First-principles data

Task: estimate the r2SCAN ΔSCF on r2SCAN+rVV10 geometries result for a surface In atom (bonded to 4 O, and to Cl of the adsorbate; 1.1 Å below the adsorbate-free surface's top heavy atom) beside intact adsorbed Si2Cl6 on bare a-InGaZnO4 surface (coverage 0.86 per nm²) (remark: its lab check passed, but had no case like this; one small patch, and a learned potential made the glass; at best metastable, as a reacted form is lower).
Answer: ΔBE(In 3d5/2) vs. the substrate peak 0.49 eV, initial-state term of ΔEB(In 3d5/2) relative to the substrate line 0.45 eV and final-state contribution to the In 3d5/2 core-level shift relative to the substrate peak 0.04 eV